Computed values

According to DFT (PBE), rutile SnO2 (space group P42/mnm) has an energy relative to the Pa-3 structure of -100.7 meV/atom.

According to DFT (PBE), magnesium dioxide (space group R-3m) has an energy relative to the Pa-3 structure of 67.27 meV/atom.

At the DFT (PBE) level, 1T-nickel ditelluride (space group P-3m1) (remark: doubtful: it includes the strain energy of another functional's geometry) shows an energy relative to the Pa-3 structure of -53.90 meV/atom.